{"compound": "threefold F in HfO2, 2 nm on 1.43 nm of SiO2 with a dipole of −0.2 V", "method": "PBEsol", "EOT [nm]": 1.88}